Computed values

Rh-Co compound Rh3Co7 (Cm, no. 8), Ru-for-Rh substitution (next to 10 Co and 2 Rh), 1 in 9 | r2SCAN+rVV10 | DOS within ~0.4 eV of EF: 0.860 states/eV per atom | spin polarization around the Fermi energy: -52.59 % | net spin magnetic moment per cell: 46.25 μ_B | max. atomic spin moment ms: 2.064 μ_B
Pd-Cu compound Pd3Cu4 (R-3, no. 148), Ag-for-Cu substitution (next to 8 Cu), 1 in 16 | DFT (PBEsol) (remark: doubtful) | DOS within ~0.4 eV of EF: 0.599 states/eV per atom
Hf-Rh-Ga compound HfRh4Ga3 (P4/mmm, no. 123), neutral Rh antisite on the Ga site (site 1 of 3), 32-atom cell | r2SCAN-L | DOS within ~0.4 eV of EF: 0.438 states/eV per atom
ScHfTi2Sb2 (I4mm), Mo substituting for Ti, 1 in 10 | TASK | DOS within ~0.4 eV of EF: 0.652 states/eV per atom
MgNiSi (Pnma), Fe substituting for Ni, 1 in 8 | HISS | DOS within ~0.4 eV of EF: 0.233 states/eV per atom
θ-TaN (P-6m2, no. 187) | DFT (r2SCAN) | DOS within ~0.4 eV of EF: 0.039 states/eV per atom
lithium iridium oxide Li5IrO4 (C2/m, no. 12) | DFT (PBEsol) | DOS within ~0.4 eV of EF: 0.353 states/eV per atom | spin polarization around the Fermi energy: -74.16 % | max. atomic spin moment ms: 1.264 μ_B
Sr3In11 (C2/m), K substituting for Sr (12-fold site), 1 in 6 | DFT (PBEsol) | DOS within ~0.4 eV of EF: 0.395 states/eV per atom
Ca-Sc-Pt-Ga compound CaScPt2Ga2 (P-3m1, no. 164), neutral Pt antisite on the Ga site, 36-atom cell | hybrid DFT (HSE06) | DOS within ~0.4 eV of EF: 0.451 states/eV per atom
Ca-Mg compound Ca3Mg4 (P63/m, no. 176), neutral Ca-site vacancy, 28-atom cell | hybrid DFT (HSE06) | DOS within ~0.4 eV of EF: 0.616 states/eV per atom
TaW3MoN5 (P3m1), O substituting for N (site 1 of 5), 1 in 20 | r2SCAN+D3(BJ)-ATM | DOS within ~0.4 eV of EF: 0.393 states/eV per atom
palladium selenide Pd3Se8 (R-3, no. 148), Fe-for-Pd substitution, 1 in 9 | DFT (r2SCAN) | DOS within ~0.4 eV of EF: 0.505 states/eV per atom